Calculated properties

When the reaction PH3(g) → PH2* + H* (dissociative adsorption; PH2 goes to the In atom and H to the As atom) at a threefold atom at the trench's edge and the dimer atom that it bears (bare In and bare As) on clean InAs(001) beta2(2x4) (2.96 nm² slab cell) is calculated with transition-state theory on RPBE//r2SCAN+rVV10 (remark: r2SCAN+rVV10 missed its lab check on barriers), the log10 of the rate of crossing the barrier in s⁻¹ (from the gas at 1 Torr, per free site, 400 °C) is -4.9, the log10 of the rate of crossing the barrier in s⁻¹ (from the gas at 1 Torr, per free site, 550 °C) is -3.4 and the log10 of the rate of crossing the barrier in s⁻¹ (from the gas at 1 Torr, per free site, 700 °C) is -2.4.

We ran ωB97X-D3(BJ) on the transition state of the gas-phase silylation CuI + SiH2Cl2 → Cu(SiHCl2) + HI (singlet path) and found that its Cu-I distance (breaking bond) is 2.43 Å, its Cu-I Mayer bond order (breaking bond) is 0.89, its H-Si distance (breaking bond) is 2.51 Å, its H-Si Mayer bond order (breaking bond) is 0.12, its Cu-Si distance (forming bond) is 2.27 Å and its Cu-Si Mayer bond order (forming bond) is 0.81.